First-principles data

amorphous Ga-Zn oxide (Ga:Zn = 1:5), O atom (bonded to 4 Zn; 3.69 Å from the defect) at an O vacancy holding one H (charge +1; as H on metal; the missing O was bonded to 1 Ga and 2 Zn; nearest metals Ga at 1.8 Å, Zn at 1.9 Å, Zn at 2.4 Å, Zn at 3.3 Å and Zn at 3.6 Å) by r2SCAN (remark: such values missed their lab check; a learned potential made the glass) -> quadrupole coupling C_Q of ¹⁷O 1.75 MHz, field-gradient asymmetry η 0.65
the gas-phase protolysis Ta(CH3)3(OH)Cl + H2O → Ta(CH3)3(OH)2 + HCl by CCSD(T)//ωB97X-D3(BJ) (remark: the same calculation in ωB97M-V missed its lab check on transition metals' reaction enthalpies) -> reaction enthalpy at 298 K 18.4 kJ/mol
Mo(N(CH3)2)4* ⟶ Mo(N(CH3)2)3* + N(CH3)2* over Mo(321) with preadsorbed O at 10.8 atoms nm⁻², 1.67 nm² cell by harmonic transition-state theory on optB88-vdW//rev-vdW-DF2 (remark: the same calculation in rev-vdW-DF2 missed its lab check on clean surfaces' barriers; the layer rearranges into a higher form than its reference, and a lower one may exist; the barrier may be far too high, as the path may not begin at the reactant's lowest pose; may be too fast, as any rise to the separated fragments isn't counted) -> log10 of the forward rate constant in s⁻¹ (200 °C) 6.5, log10 of the forward rate constant in s⁻¹ (300 °C) 7.6, log10 of the forward rate constant in s⁻¹ (400 °C) 8.4
reaction HCl* → Cl* + H* on Al/Co-terminated CoAl(110) precovered with 7.7 Cl per nm², 0.91 nm² cell by RPBE//rev-vdW-DF2 (remark: any barrier to entering the layer is left out; the saddle is mainly another motion than the bond's breaking) -> energy of the transition state relative to the gas-phase reactant 0.70 eV
monoclinic ZrO2(-111) hydroxylated to 4.5 bridged OH groups/nm², C atom (bonded to H, N and 2 C; C-N 1.48 Å, C-C 1.53 to 1.54 Å) of intact adsorbed SiH3(NiPr2), coverage 0.75 per nm² by PBEsol ΔSCF on r2SCAN+rVV10 geometries (remark: not checked against measurements; a bond of the surface opens) -> core-level C 1s binding-energy shift (relative to C bonded to H, N and 2 C in gaseous SiH3(NiPr2)) -1.41 eV
beta-Ga2O3 (C2/m), V on Ga's site, octahedral Ga site, charge +2 by HSE06 -> on-site force constant of V (softest direction) 24.4 eV/Å², on-site force constant of V (intermediate direction) 30.8 eV/Å², on-site force constant of V (stiffest direction) 38.0 eV/Å²
individual C atom on the (0001) surface of Os by r2SCAN+rVV10 -> distance to the nearest Os atom (at its lowest site) 1.96 Å, height above the clean surface's outermost atom (at its lowest site) 1.08 Å, Bader charge (at its lowest site) -0.76 e, magnitude of its Hirshfeld spin moment (at its lowest site) 0.00 μB, energy in the hcp hollow less that in the fcc hollow -0.717 eV
amorphous Si3N4 with 4.3 NH2 and 4.3 NH per nm², etch step (*N)2(*NH)SiF + HF(g) + HF(g) → (*N)2SiF2 + *NH2 + HF(g) (HF breaking the Si-N back bond (to *NH), with a second HF as the proton's relay), at the Si that starts bonded to F at 1.61, N at 1.70, N at 1.78 and N at 1.82 Å, whose 1.70 Å bond breaks, 1.16 nm² cell by transition-state theory on rev-vdW-DF2//r2SCAN+rVV10 (remark: r2SCAN+rVV10 missed its lab check on barriers; a higher saddle may lie on the way; a proton is already shared or passed in the adsorbed state; its edge-sharing tetrahedra may be unusually reactive; one patch of a glass that a learned potential made; one site of one small amorphous model; the path runs on past a lower adduct; the products lie above the transition state; the saddle covers only a later part of the step; the surface is metastable, as it has a lower form) -> log10 of the rate constant of crossing the barrier in s⁻¹ (from the adsorbed state, 25 °C) -28.3, log10 of the rate constant of crossing the barrier in s⁻¹ (from the adsorbed state, 250 °C) -10.4, log10 of the rate constant of crossing the barrier in s⁻¹ (from the adsorbed state, 600 °C) -0.9
amorphous indium gallium zinc oxide with an atomic ratio of In:Ga:Zn = 2:1:3, O atom (of a hydroxyl; neighbours Zn at 2.01 Å (which has 4 O), In at 2.24 Å (4 O); H at 0.977 Å; 0.98 Å from the defect) at interstitial H (charge -1; as a hydroxyl; nearest metals Zn at 2.5 Å, In at 2.7 Å, Zn at 2.7 Å, Zn at 2.8 Å and In at 3.1 Å) by LAK ΔSCF on r2SCAN geometries (remark: a learned potential made the glass; metals trap two of the electrons, and in HSE06 such forms are almost never as stable as charge +1; includes a lasting rearrangement of the glass; without the cell's charged background, about 0.2 eV higher per unit of positive charge) -> core-level O 1s binding-energy shift (relative to its element's mean in the defect-free film) 0.80 eV
interfacial diffusion of Mg at the Cu(111)/TaN(0001) coincidence interface with N-terminated WC-type TaN, matched at 4:3 surface cells, rotated by 30°, TaN strained by -0.6% and -0.6% by RPBE (remark: the same calculation in r2SCAN missed its lab check; an idealized interface) -> energy of the substitutional Mg above the most stable state of Mg there 0.00 eV, energy of the pair of substitutional Mg and a vacancy on Cu sites above the most stable state of Mg there 0.05 eV
the gas-phase oxidative addition CoCl2 + H2O → CoH(OH)Cl2 by PBE0-D3(BJ)//ωB97X-D3(BJ) (remark: the same calculation in ωB97M-V missed its lab check on activation energies) -> activation enthalpy at 298 K (from separated reactants, doublet path) 259.3 kJ/mol
amorphous gallium-zinc oxide (5:1 Ga:Zn), O atom (of a hydroxyl; neighbours Ga at 2.06 Å (which has 6 O), Zn at 2.07 Å (4 O), Ga at 2.25 Å (5 O); H at 0.971 Å; 0.97 Å from the defect) at interstitial H (charge +1; as a hydroxyl; nearest metals Ga at 2.3 Å, Zn at 2.3 Å, Ga at 2.6 Å, Ga at 2.7 Å and Ga at 2.8 Å), 1 eV broadening, energy scale calibrated to ZnO's measured peak by r2SCAN with half a core hole (remark: such values missed their lab check; a learned potential made the glass; includes a lasting rearrangement of the glass) -> onset of the O K-edge absorption (where the cross-section reaches 0.25 Mb) 534.11 eV, centroid of the O K-edge absorption (over 528 to 548 eV) 540.16 eV, peak energy of the O K-edge absorption (1st of 3 peaks) 536.0 eV, peak energy of the O K-edge absorption (2nd of 3 peaks) 540.6 eV, peak energy of the O K-edge absorption (3rd of 3 peaks) 542.7 eV